Simulation summary

Ge–Si bond scission in aqueous GeH2(SiH3)-SiH3, a molecular model of SiGe, by H2O with the aid of NH3, direct mechanism with no adduct intermediate, 3 additional explicit waters, etchant concentration 1 mol/L by r2SCAN-D4/SMD//B3LYP-D4 (remark: this method missed its lab check; ωB97M-V's barriers for Ge and SiGe are far above those from measured etch rates) -> log10(k_Eyring/s⁻¹) per bond at 25 °C with 1 mol/L etchant -13.8
MoBr4* → MoBr3* + Br* on Si-terminated Mo3Si(110) with 8.9 Si/nm² preadsorbed, A = 1.35 nm² by r2SCAN+rVV10//rev-vdW-DF2 (remark: the same calculation in rev-vdW-DF2 missed its lab check on clean surfaces' barriers; the saddle has no imaginary mode on a rigid slab) -> E_TS − E(gas-phase reactant) -2.58 eV
4H-SiC(000-1), with one H on each top C atom, after adsorbing 1.0 HCl per nm², 0.98 nm² cell by RPBE//r2SCAN+rVV10 (remark: a rebuilt layer, which a real surface needn't reach; on the hexagonally stacked one of this polytype's two terraces; r2SCAN+rVV10 missed its lab check on level shifts) -> modification-induced vacuum level shift, measured against the potential deep inside the slab 0.73 eV
interstitial oxygen under the surface of ferromagnetic cobalt(0001), least strongly bound atom of the O adlayer (4.2 nm⁻², 2 per cell), lowest-energy site at a depth of 2.15 to 4.3 Å, other adatoms remaining on the surface by rev-vdW-DF2 -> lowest of the three vibrational frequencies of O (host atoms fixed) 470 cm⁻¹, O local vibrational mode (LVM) frequency, middle of three, host frozen 487 cm⁻¹, highest of the three vibrational frequencies of O (host atoms fixed) 494 cm⁻¹
the aqueous oxidation of the Si-Ge bond of Si(GeH3)(OH)2-GeH3 (a cluster model of SiGe) by H2O2, no further explicit waters, etchant at 1 mol/L, one-step oxidation by PBE0-D3(BJ)/SMD//B3LYP-D4 (remark: this method missed its lab check) -> ΔG of the reactant complex vs. separated reactants (25 °C) 22.1 kJ mol⁻¹, Gibbs energy of the transition state relative to the separated reactants (Si-O forms, Ge-O forms, Si-Ge breaks, O-O breaks and H transfer, 25 °C) 111.7 kJ mol⁻¹, relative Gibbs energy of the post-reaction complex (25 °C, separated reactants as zero) -442.9 kJ mol⁻¹
Co atom inserted into amorphous TiSi2O6, averaged over cells with only the lowest-energy site of each counted by DFT-r2SCAN (remark: not checked against measurements; a learned potential made the glass; charge or spin leaves the guest in some cells; an electronic state is unsure) -> acceptor ionization energy (0/−) 3.68 eV
hydroxylated anatase TiO2(001), with 4.7 terminal OH per nm², O atom (in C4H13N2OTi; bonded to H and Ti; donating an H bond to O) of the adsorbed product of the step O-Ti(NMe2)3* + OH → O-Ti(NMe2)2(OH)* + NMe2 (earlier: Ti(NMe2)4 binds at O-H and loses NMe2 as HNMe2), coverage 0.78 per nm² by PBEsol ΔSCF on r2SCAN+rVV10 geometries (remark: its lab check passed, but had no case like this; the real surface's full reconstruction is left out; the product may have lower forms) -> O 1s binding energy (referenced to the vacuum level of the adsorbate-free surface, calibrated to one measured line) 536.20 eV, O 1s binding energy shift relative to the substrate peak 0.51 eV
gas-phase protolysis WH2Cp2 + CH3C(O)OH → WH(CH3C(O)O)Cp2 + H2 by ωB97M-V//ωB97X-D3(BJ) (remark: this method missed its lab check on activation energies) -> enthalpy of the singlet transition state relative to the separated reactants at 298 K 155.4 kJ mol⁻¹
amorphous SiO2 with 4.1×10¹⁴ F atoms/cm², ligand transfer F* + GaCl3 → Cl* + GaFCl2, which hands Cl to a top Si atom (originally bonded to 3 O and 1 F), cell area 1.45 nm² by transition-state theory on ωB97M-V//r2SCAN+rVV10 (remark: r2SCAN+rVV10 missed its lab check on barriers; one patch of a glass that a learned potential made; the products lie above the transition state; the surface is metastable, as it has a lower form) -> log10 of the reaction rate per free site (s⁻¹) from the gas at 1 Torr and 150 °C -6.9, log10 of the reaction rate per free site (s⁻¹) from the gas at 1 Torr and 250 °C -5.5, log10 of the reaction rate per free site (s⁻¹) from the gas at 1 Torr and 350 °C -4.5, log10 of the rate constant (s⁻¹) from the adsorbed state at 150 °C -3.4, log10 of the rate constant (s⁻¹) from the adsorbed state at 250 °C -0.5, log10 of the rate constant (s⁻¹) from the adsorbed state at 350 °C 1.5
Mo(CO)6* → Mo(CO)5* + CO* on silicon-terminated tetragonal MoSi2(112) with 4.8 preadsorbed H/nm², A = 1.65 nm² by harmonic transition-state theory on RPBE//rev-vdW-DF2 (remark: any barrier to entering the layer is left out; may be too fast, as any rise to the separated fragments isn't counted) -> log₁₀ of the reaction probability per gas-surface collision at 300 °C, without blocking by the layer -21.8
the gas-phase dissociative electron attachment e⁻ + S(OH)(OtBu) → S(OH) + OtBu⁻ by B2GP-PLYP-D3(BJ)//ωB97X-D3(BJ) (remark: not checked against measurements) -> thermodynamic threshold (T = 0 K) 0.96 eV
near-interface P_Si–H complex in SiO2/Si(001) model 3, 7.7 Å on the silicon side of interface no. 1 by DFT-r2SCAN (remark: one site in one model; the passivant doesn't stay bonded at the defect; its depth differs with its charge; not checked against measurements) -> binding energy relative to an isolated H atom with the Fermi level at the Si valence band maximum (positive = bound) 0.98 eV
Nb4N3 (I4/mmm), Ag migration by the vacancy mechanism, on Nb's site, paired with a vacancy of Nb by PBEsol on r2SCAN geometries (remark: the same calculation in r2SCAN missed its lab check) -> diffusion activation energy at constant vacancy concentration 3.19 eV
GaF3(01-12) at its fivefold site, reaction Ga(CF3COO)* + F* + CF3COOH(g) → Ga(CF3COO)2* + HF(g) at a top Ga atom (originally bonded to 5 F), 2.01 nm² cell by rev-vdW-DF2//r2SCAN+rVV10 (remark: not checked against measurements; a state may be metastable) -> ΔE of ligand uptake 0.01 eV
clean Y2O3(111), bixbyite (D5_3) structure, reaction Y(SCH3)2* + CH3SH(g) → Y(SCH3)3* + H* (on O) at a top Y atom (originally bonded to 5 O), cell area 1.94 nm² by HSE06-D3(BJ)//r2SCAN+rVV10 (remark: not checked against measurements; a state may be metastable) -> ΔE of ligand uptake -1.83 eV
encounter complex in the gas-phase protolytic reaction of Ga(CH3)(NH2)2 with NH3 yielding Ga(NH2)3 and CH4, total electron spin 0 by ωB97X-D3(BJ) -> ΔS with respect to the free reactants at 298 K and 1 bar -144.2 J/(mol K), Hirshfeld fragment charge (first reactant) -0.25 e
rutile GeO2 (P42/mnm) with a 2.08% Ta fraction on the Ge sublattice (7.5×10²⁰ cm⁻³), neutral dopants in a periodic supercell, undoped r2SCAN lattice parameters, without SOC by TASK on r2SCAN geometries (remark: not checked against measurements) -> E − E_VBM of the second-lowest minority-spin Ta d level in the conduction band, band average 6.42 eV, bottom of the second-lowest minority-channel Ta d state in the conduction band, referenced to the valence band top 6.33 eV, E_top of the second-lowest minority-spin Ta-d resonance in the conduction band, relative to the valence-band maximum 6.64 eV, occupied fraction of the second-lowest minority-spin Ta d-like level in the CB 0.0 %, Ta share of the second-lowest minority-spin Ta d level in the conduction band 68 %
7-cation-layer free-standing (0001) slab of hexagonal wurtzite GaN (P63mc), p(2×2), +P face capped with 3 OH⁻ and −P face with 3 H⁺, 1 Al on Ga sites per 35 Å², dopants in the top cation layer of the +P face by one-shot HSE06 on r2SCAN+rVV10 orbitals and geometries (remark: not checked against measurements; sensitive to the arrangement of H; the k-mesh can miss a band edge) -> ionisation energy of the positively polarised face 5.65 eV, ionization energy of the negative polar surface 4.75 eV, electron affinity of the positive polar surface 2.53 eV, electron affinity (negative polarization face) 1.63 eV, calculated E_g (counting any surface states) 3.11 eV
TiSi2 (Fddd), Cd_Si, rich limits from the elemental reference phases or the onset of spontaneous vacancy formation, neglecting secondary compound phases by RPBE on r2SCAN geometries (remark: not checked against measurements) -> heat of solution of bulk cadmium at the Ti-rich limit 1.51 eV, heat of solution of bulk cadmium at the Si-rich limit 2.28 eV
α-Al2O3 (R-3c), La on Al's site next to a vacancy of O, net spin 1 μB at charge +3 and 0 μB at charge +2 by DFT-r2SCAN (remark: one charge would lose its carrier to a band; this method missed its lab check) -> trap level E_t − E_v (3+/2+) -0.41 eV, trap depth E_c − E_t (3+/2+) 7.56 eV
reaction Ni(tmeda)Cl2* → NiCl2* + tmeda* on Ni/Si-terminated NiSi(111) precovered with 3.9 I per nm², 1.54 nm² cell, tmeda: tetramethylethylenediamine by harmonic transition-state theory on r2SCAN+rVV10//rev-vdW-DF2 (remark: the same calculation in rev-vdW-DF2 missed its lab check on clean surfaces' barriers; the path may rise further; only an estimate, as no saddle converged; may be too fast, as any rise to the separated fragments isn't counted; may be bound too weakly, as this method favours another spin) -> log10 of the forward rate constant in s⁻¹ at 200 °C 8.0, log10 of the forward rate constant in s⁻¹ at 300 °C 8.7, log10 of the forward rate constant in s⁻¹ at 400 °C 9.1
amorphous In-Ga mixed oxide with a molar In-to-Ga ratio of 3:1, In atom (bonded to 6 O; 3.71 Å from the defect) at an O vacancy holding two H (charge +2; as one H on metal and a hydroxyl; the missing O was bonded to 2 In and 2 Ga; nearest metals Ga at 1.8 Å, In at 2.4 Å, Ga at 2.4 Å, In at 2.4 Å and Ga at 3.4 Å) by HSE06 on r2SCAN geometries (remark: such values missed their lab check, which had only other elements; a learned potential made the glass) -> quadrupole coupling constant C_Q of ¹¹⁵In -297 MHz
hydroxylated monoclinic ZrO2(001), with 7.5 bridging OH per nm², Zr atom (in C9H17N2Zr; bonded to 2 N and 5 C, and to 3 O of the surface) of the adsorbed product of the step O-H* + ZrCp(NMe2)3 → O-Zr(C5H5)(NMe2)2* + HNMe2, coverage 0.93 per nm² by HSE06 ΔSCF on r2SCAN+rVV10 geometries (remark: its lab check passed, but had no case like this; its calibration, in a metal, may not carry over; the product may have lower forms; less sure for a transition metal in a compound) -> Zr 3d5/2 binding energy (referenced to the vacuum level of the adsorbate-free surface, calibrated to one measured line) 186.01 eV
2H-WSe2, O_Se–Va_W, 2H polytype, at the measured lattice, charge -1, Cs symmetry, local vibrational mode: the 2nd highest of 4, an asymmetric W-O-W stretch by DFT-HSE06 (remark: the ground state's spin is unsure) -> harmonic wavenumber 461 cm⁻¹
*HCOOH → *COOH + *H on CH2CHCH2*-precovered Rh(211), 2.8 CH2CHCH2* nm⁻², A = 1.07 nm² by harmonic transition-state theory on r2SCAN+rVV10//rev-vdW-DF2 (remark: the same calculation in rev-vdW-DF2 missed its lab check on clean surfaces' barriers; the layer rearranges into a higher form than its reference, and a lower one may exist; the slab's lower magnetic state isn't used) -> log10 of the forward rate constant in s⁻¹ at 200 °C 11.0, log10 of the forward rate constant in s⁻¹ at 300 °C 11.3, log10 of the forward rate constant in s⁻¹ at 400 °C 11.4, base-10 logarithm of the per-site reverse rate constant in s⁻¹ at 300 °C and unit coverages 4.2
beta-Ga2O3, Mg_Ga, Wyckoff position 4i, 6-fold coordinated by O, average bond length 2.00 Å by DD-RSH-CAM (remark: the carriers may be the host's own; a charge may not be stable; the host's gap may be too wide; this method missed its lab check) -> trap level E_t − E_v (+/0) 1.82 eV, donor ionization energy (+/0) 3.90 eV
the aqueous equilibrium [Cu(C10H13N2O8)(H2O)]²⁻ ⇌ [Cu(C10H12N2O8)(H2O)]³⁻ + H⁺, ligand, in any protonation state: ethylenediaminetetraacetate by ωB97M-V/SMD//B3LYP-D4 with 12 explicit outer waters (remark: this method missed its lab check; the method's mean absolute error on like measurements is 1.6 log units) -> pK_a at 25 °C 8.4, standard molar Gibbs energy of reaction at 25 °C 47.7 kJ mol⁻¹
IrO2 (P42/mnm), B trapped at a vacancy of Ir by PBEsol on rescaled r2SCAN geometries (remark: not checked against measurements) -> log₁₀(N_vac/N_host) for a trapped B fraction of 0.5 at T = 100 °C -62.4, log₁₀(N_vac/N_host) for a trapped B fraction of 0.5 at T = 400 °C -34.9, log₁₀(N_vac/N_host) for a trapped B fraction of 0.5 at T = 800 °C -22.2
o-Hf0.5Zr0.5O2(100) on a-SiO2, O atom (bonded to 2 Hf at 2.06 to 2.15 Å and 1 Zr at 2.11 Å; 2.8 Å from the defect's centre; 2.0 Å into the orthorhombic Hf0.5Zr0.5O2 from the interface) at an O vacancy with added 2 F (charge +1; spin moment 1 μB; at the interface) in a stack by r2SCAN ΔSCF on HSE06 geometries (remark: atoms' shifts narrowly missed their lab check; one small model of the interface; the alloy is an ordered stand-in; the mean of any spin-split line) -> O 1s XPS shift relative to the mean line of pristine orthorhombic Hf0.5Zr0.5O2 0.17 eV
AlN, C_N–Ti_Al, charge -1, spin 1/2, about Cs symmetry, nucleus: Ti with 1 C at 1.93 Å and 3 N at 2.02 to 2.10 Å, part of the defect and with the most spin by PBEsol on HSE06 geometries (remark: transition-metal guests' couplings missed their lab check; much of the isotropic part may be the PAW potential's error; the orbital term is left out, and may be large) -> A_iso(⁴⁷Ti) 27.5 MHz
adsorbed AlH(CH3)2Cl splitting into adsorbed AlH(CH3)Cl and CH3 on the η2-CuAl(001) slab (Al/Cu-terminated, axes b < c < a) by harmonic transition-state theory on optB88-vdW//rev-vdW-DF2 (remark: the same calculation in rev-vdW-DF2 missed its lab check on barriers) -> log10 of the forward rate constant in s⁻¹ at 200 °C 8.4, log10 of the forward rate constant in s⁻¹ at 300 °C 8.9, log10 of the forward rate constant in s⁻¹ at 400 °C 9.3, base-10 logarithm of the per-site reverse rate constant in s⁻¹ at 300 °C and unit coverages 6.3
Aurivillius-phase SrBi2Ta2O9 (Cmc21), Li on Sr's site, with the pure elements as reservoirs by DFT-HSE06 (remark: not checked against measurements) -> E_form at the VBM (q = -1) 5.58 eV